Simulation summary

pristine Cu(111), reaction HfCp(OMe)3 → Hf(C5H5)(OMe)2* + OMe* (HfCp(OMe)3 = (cyclopentadienyl)trimethoxohafnium) at a full inhibitor layer of acetylacetone (enol) (bound by Hacac → C5H7O2* + ½ H2; 2.7 per nm²), less one molecule per cell,, slab cell with a surface area of 1.48 nm²; optB88-vdW//r2SCAN+rVV10 (remark: not checked against measurements; a lower path may exist; the inhibitors move aside, over an unknown barrier); ETS − E(separated reactants) -0.10 eV; ΔE‡ (from the adsorbed state) 0.71 eV; ΔETS = ETS(with inhibitor) − ETS(without inhibitor), best site on each surface 0.26 eV
pristine Ru(0001), reaction Ru(tmm)(CO)3 → Ru(tmm)(CO)2* + CO* (Ru(tmm)(CO)3 = tricarbonyl(trimethylenemethane)ruthenium) at a full inhibitor layer of phenol (bound by phenol → C6H5O* + ½ H2; 2.5 per nm²), less one molecule per cell,, slab cell with a surface area of 1.57 nm²; optB88-vdW//r2SCAN+rVV10 (remark: not checked against measurements); ETS − E(separated reactants) -3.07 eV; ΔE‡ (from the adsorbed state) 0.28 eV; ΔETS = ETS(with inhibitor) − ETS(without inhibitor), best site on each surface 0.08 eV; final-state energy with products adsorbed, relative to reactants at infinite separation -3.19 eV
amorphous HfO2 with 6.7 OH per nm², carrying the product of O-H* + CoCp2 → O-Co(C5H5)* + CpH, reaction Co(C5H5)* + H2 → CoH* + CpH, 1.19 nm² cell; rev-vdW-DF2//r2SCAN+rVV10 (remark: not checked against measurements; a spin crossing wasn't calculated; its electronic state is in doubt; one patch of a glass that a learned potential made; the precursor's own reaction is doubtful; the reference surface relaxed to a lower form); ETS − E(separated reactants) 1.18 eV
pristine W(110), reaction Hf(NMe2)4 → C8H23HfN4* + H* (by C-H scission; Hf(NMe2)4 = tetrakis(dimethylamido)hafnium) at a full inhibitor layer of butylsilane (bound by SiH3(nBu) → SiC4H11* + ½ H2; 4.7 per nm²), slab cell with a surface area of 1.48 nm²; r2SCAN+rVV10 (remark: not checked against measurements); ETS − E(separated reactants) 2.03 eV; ΔE‡ (from the adsorbed state) 2.65 eV; ΔETS = ETS(with inhibitor) − ETS(without inhibitor), best site on each surface 5.65 eV
OH-terminated amorphous SiO₂ (4.1 OH nm⁻²), reaction O-H* + AlH3(NMe3) → O-AlH2(NMe3)* + H2 (AlH3(NMe3) = trihydrido(trimethylamine)aluminium) at a full inhibitor layer of (dimethylamino)trimethylsilane (bound by SiMe3(NMe2) + H* → SiC3H9* + C2H7N; 2.8 per nm²), slab cell with a surface area of 1.45 nm²; ωB97M-V//r2SCAN+rVV10 (remark: not checked against measurements; one patch of a glass that a learned potential made; the slab has a lower form); ETS − E(separated reactants) 0.73 eV; ΔE‡ (from the adsorbed state) 1.24 eV; ΔETS = ETS(with inhibitor) − ETS(without inhibitor), best site on each surface 1.30 eV; final-state energy with products adsorbed, relative to reactants at infinite separation -1.03 eV; ΔE, separated reactants → separated products -0.90 eV
TiN(111) terminated by a full O overlayer where the next N plane would sit, with one H per three O, reaction O-H* + MoO2(acac)2 → O-MoO2(acac)* + Hacac (MoO2(acac)2 = bis(acetylacetonato)dioxomolybdenum), slab cell with a surface area of 1.62 nm²; optB88-vdW//r2SCAN+rVV10 (remark: r2SCAN+rVV10 missed its lab check on barriers; a structure isn't fully relaxed; other bonds change too; the path was followed in a higher electronic state); ETS − E(separated reactants) -0.21 eV